Within MACE-MPA-0 (machine-learned potential), YSe2 (P42/mnm) is found to have an atomic volume of 31.8 Å³ per atom.
CaLa2Se3 (P-3m1) was studied in DFT-PBEsol, where its formation energy from the elements equals -2.02 eV atom⁻¹.
AsS (P63/mmc) was studied in SCAN+rVV10, where its near-Fermi-level density of states (DOS, window half-width ≈ 0.2 eV) equals 0.439 states/eV per atom, its mean Fermi velocity ⟨vF⟩ equals 9.364 10⁵ m/s and its E − E(C2/c) equals 453.0 meV/atom.
Within hybrid DFT (HSE06), Ti10B5CSi4 (Pm) (+0.5% uniaxial strain along [100]) is found to have a theoretical energy band gap of 0.00 eV.
Hg3S2Te3Zn2 (Imm2) was studied in DFT (r2SCAN), where its atomic volume equals 28.5 Å³ per atom.
Lu5FeAg4 (P4/mmm) (on the lattice of Sc5FeAg4) was studied in DFT-PBEsol, where its mean nearest-neighbour distance equals 2.859 Å and its d_avg (Lu site to first-shell neighbours) equals 3.052 Å.
Within DFT (r2SCAN), AuCuMg3Y2 (C2) (C2 order) is found to have a near-Fermi-level density of states (DOS, window half-width ≈ 0.4 eV) of 0.582 states/eV per atom and an energy relative to the Amm2 ordering of 5.067 meV/atom.
Within DFT-PBEsol, HgMg2SSe3Zn (Pm) is found to have a CBM effective mass of 0.10 m_e.
Within SevenNet-0 (machine-learned potential), CuMnO2 (P-1) (+2% uniaxial strain along [100], other dimensions held) is found to have an elastic strain energy of 2.412 meV/atom and a uniaxial stress (tension positive) of 3.039 GPa.
Within PET-OMat-S (machine-learned potential), MgZrCoIn (P4222) is found to have an aggregate shear-wave velocity VS of 2.017 km/s and a θD from the mean sound velocity of 255.8 K.
NbPt3S3Se5 (P3m1) was studied in HSE06+D3(BJ), where its atomic volume equals 19.0 Å³ per atom.
Cd2MgS5Sn2 (R-3m) was studied in SevenNet-l3i5 (machine-learned potential), where its atomic volume equals 21.9 Å³ per atom.